First-principles data

MgCu2 Laves phase by revTPSS -> elastic stiffness constant C33 153 GPa, elastic stiffness constant C44 53.4 GPa, elastic stiffness constant C66 53.4 GPa; vs measured: C44 42.3 GPa